{"formula": "bare Cu(111)", "case": "reaction [C6H6N]* + Ru(EtCp)2 → EtCp* + [C6H6N]Ru(EtCp) (Ru(EtCp)2 = bis(ethylcyclopentadienyl)ruthenium) at a full inhibitor layer of aniline (bound by aniline → C6H6N* + ½ H2; 5.4 per nm²), less one molecule per cell,, 1.48 nm² cell", "xc": "r2SCAN+rVV10", "remark": "not checked against measurements; a surface atom is drawn up, over an unknown barrier", "ΔE_rxn (separated reactants → separated products) [eV]": 3.97}
{"formula": "amorphous SiO2 film surface with an areal OH density of 4.1/nm²", "case": "reaction O-[C4H12NSi]* + Mo(NMe2)4 → O-Mo(NMe2)3* + [C4H12NSi]NMe2 (Mo(NMe2)4 = tetrakis(dimethylamido)molybdenum) at a full inhibitor layer of bis(dimethylamino)dimethylsilane (bound by SiMe2(NMe2)2 + H* → SiC4H12N* + C2H7N; 2.1 per nm²), less one molecule per cell,, A = 1.45 nm² per cell", "xc": "HSE06-D3(BJ)//r2SCAN+rVV10", "remark": "not checked against measurements; one patch of a glass that a learned potential made; the reference layer relaxed to a lower form; the slab has a lower form", "ΔE, separated reactants → adsorbed products [eV]": 0.27, "ΔE_rxn (separated reactants → separated products) [eV]": 0.80}
{"formula": "bare Ru(0001)", "case": "reaction [C4H9S]* + Al(iBu)3 → iBu* + [C4H9S]Al(iBu)2 (Al(iBu)3 = triisobutylaluminium) at a full inhibitor layer of butanethiol (bound by BuSH → C4H9S* + ½ H2; 5.7 per nm²), less one molecule per cell,, 1.57 nm² cell", "xc": "optB88-vdW//r2SCAN+rVV10", "remark": "not checked against measurements", "ΔE, separated reactants → adsorbed products [eV]": 0.41}
{"formula": "clean (110) facet of Mo", "case": "reaction ZnEt2 → C4H9Zn* + H* (by C-H scission; ZnEt2 = diethylzinc) at a full inhibitor layer of butanethiol (bound by BuSH → C4H9S* + ½ H2; 5.9 per nm²), less one molecule per cell,, A = 1.54 nm² per cell", "xc": "rev-vdW-DF2//r2SCAN+rVV10", "remark": "not checked against measurements; other bonds change too", "ΔE, separated reactants → adsorbed products [eV]": -1.46}
{"formula": "amorphous HfO2 bearing 6.7 fluorine atoms per square nanometer", "case": "reaction Ru(tmm)(CO)3 → Ru(tmm)(CO)2* + CO (Ru(tmm)(CO)3 = tricarbonyl(trimethylenemethane)ruthenium) at a full inhibitor layer of butanethiol (bound by BuSH + F* → C4H9S* + HF; 4.2 per nm²), A = 1.19 nm² per cell", "xc": "ωB97M-V//r2SCAN+rVV10", "remark": "not checked against measurements; a surface atom is drawn up, over an unknown barrier; one patch of a glass that a learned potential made; the slab has a lower form", "ΔE, separated reactants → adsorbed products [eV]": 2.14, "ΔE_rxn (separated reactants → separated products) [eV]": 2.16}
{"formula": "bare TiN(100)", "case": "reaction [C4H9S]* + ZnEt2 → Et* + [C4H9S]ZnEt (ZnEt2 = diethylzinc) at a full inhibitor layer of butanethiol (bound by BuSH → C4H9S* + ½ H2; 5.6 per nm²), 1.78 nm² cell", "xc": "optB88-vdW//r2SCAN+rVV10", "remark": "not checked against measurements; other bonds change too; the reference layer relaxed to a lower form", "ΔE_rxn (separated reactants → separated products) [eV]": 2.25}
{"formula": "Si(100)-(2×1), with one H on each dimer atom, carrying the product of Mo(MeCp)(CO)2(NO) → Mo(MeCp)(CO)(NO)* + CO", "case": "reaction MoH(MeCp)(CO)(NO)* + H2 → MoH2(CO)(NO)* + MeCpH, A = 1.18 nm² per cell", "xc": "HSE06-D3(BJ)//r2SCAN+rVV10", "remark": "not checked against measurements; other bonds change too", "ΔE, separated reactants → adsorbed products [eV]": 1.43, "by-product desorption energy [eV]": 1.61}
{"formula": "clean (110) facet of W", "case": "reaction [C4H9S]* + TaCl5 → Cl* + [C4H9S]TaCl4 at a full inhibitor layer of butanethiol (bound by BuSH → C4H9S* + ½ H2; 6.1 per nm²), less one molecule per cell,, A = 1.48 nm² per cell", "xc": "r2SCAN+rVV10", "remark": "not checked against measurements; other bonds change too; the reference layer relaxed to a lower form", "ΔE_rxn (separated reactants → separated products) [eV]": 1.18}